Simulation summary

- Ti3Cu2Al4 (001) surface [C2/m, No. 12], 6.8 Å thick film: HSE06 hybrid DFT workfunction 4.3 eV